First-principles data

Q: What does r2SCAN give for YRh5In4 (P4/mmm)?
A: The unscreened plasma energy of free electrons is 3.87 eV, the least unscreened plasma energy over polarisations is 3.18 eV, the lowest plasmon is 12.34 eV, the sunlight absorbed by an opaque piece is 46 %, the daylight through a 10 nm film is 30 % and the width of hyperbolic range is 0.00 eV.

Task: estimate the HSE06 result for monoclinic Fr₂NbF₆ (C2/m).
Answer: calculated least direct gap 2.34 eV

Task: estimate the r2SCAN result for rhombohedral Na₂AgScF₆ (R3).
Answer: distance to the next valence band 0.00 eV

Task: estimate the r2SCAN result for CmIO5 (C2/c).
Answer: sizes of spin moments (with spin-orbit coupling, Cm) 6.12 μB

Q: What does r2SCAN give for orthorhombic Y₆Fe₂Cu (Immm)?
A: The mean Bader charge (Y) is 1.00 e, the mean Bader charge (Fe) is -1.87 e and the mean Bader charge (Cu) is -2.24 e.

Task: estimate the r2SCAN shifted to the HSE06 gap result for trigonal Ag₂NiTi₂Se₆ (P3̄1m).
Answer: calculated onset above band gap 0.35 eV, onset of direct absorption at 10 per μm 1.15 eV, direct absorption at 589 nm 51 per μm and efficiency of an ideal solar cell 0.5 μm thick by direct absorption 17.7 %

Q: What does r2SCAN give for monoclinic Cu₄Ag₂Au₅ (C2/m)?
A: The states at the Fermi level per eV per atom of its element (Cu 3d) is 0.097, the states at the Fermi level per eV per atom of its element (Ag 4d) is 0.047 and the states at the Fermi level per eV per atom of its element (Au 5d) is 0.073.

Task: estimate the r2SCAN result for orthorhombic Zn₄Ga₃Al₄ (Amm2).
Answer: shear modulus 17.4 GPa, Young's modulus 48.5 GPa, Poisson ratio 0.39, density 5.29 g/cm³, hydrostatic bulk modulus 75.8 GPa and universal anisotropy index 4.2

Task: estimate the r2SCAN+rVV10 result for orthorhombic LiTl₂CdBr₅ (Cmc2₁).
Answer: volume 29.5 Å³/atom

Q: What does r2SCAN give for hexagonal LaYMg₁₄ (P6̄m2)?
A: The mean Bader charge (La) is -0.90 e, the mean Bader charge (Y) is -0.82 e and the mean Bader charge (Mg) is 0.12 e.

Q: What does r2SCAN give for tetragonal Ta₂Ni₂Ru (P4/mbm)?
A: The wavelength (dip in reflectance) is 720 nm and the reflectance (dip in reflectance) is 48 %.

Q: What does r2SCAN give for tetragonal La₁₅Y₄In (P4/mmm)?
A: The formation energy is -0.06 eV/atom.

Q: What does r2SCAN give for Rh2MnSi (P4/mmm)?
A: The absorption of a small sphere in water (400 to 700 nm) is 13 μm²/μm³ and the absorption of a small sphere in water (700 to 1350 nm) is 3.7 μm²/μm³.

Q: What does r2SCAN give for tetragonal ErCu₄Al₈ (I4/mmm)?
A: The interband ε2 (0.5 eV) is 79, the interband ε2 (0.75 eV) is 77, the interband ε2 (1 eV) is 55, the interband ε2 (1.25 eV) is 51, the interband ε2 (1.5 eV) is 41 and the interband ε2 (2 eV) is 34.

Task: estimate the r2SCAN+rVV10 result for triclinic AgTcH₂F₈ (P1̄).
Answer: nearest neighbours (H–F) 0.96 Å, nearest neighbours (Tc–F) 1.84 Å and nearest neighbours (Ag–F) 2.44 Å

Q: What does r2SCAN+U give for trigonal K₂Np(PO₄)₂ (P3̄)?
A: The nearest neighbours (P–O) is 1.51 Å, the nearest neighbours (Np–O) is 2.25 Å and the nearest neighbours (K–O) is 2.62 Å.